| Crystal | Symmetry | Case | Theory | Remark | Result |
|---|---|---|---|---|---|
| monoclinic SnGeS2Se2 | P2_1/m | 2D sheet, 4-layer slab | rev-vdW-DF2 | - | ionization energy 5.9 eV |
| CoGa3 | P42/mnm | (100) surface, 9.3 Å film | MS2 | - | density of states within about 0.2 eV of the Fermi level 0.512 states/eV per atom |
| tetragonal CoPt3Ni4 | P4/mmm | - | WC | - | density of states within about 0.4 eV of the Fermi level 1.444 states/eV per atom; spin polarisation near the Fermi level -46.45 %; largest spin moment on one atom 1.818 μB |
| tetragonal KNaMg2P2 | P4mm | neutral magnesium vacancy, 24-atom supercell, referenced to the pure elements | LDA | doubtful: it includes the strain energy of another functional's geometry | formation energy 3.6 eV |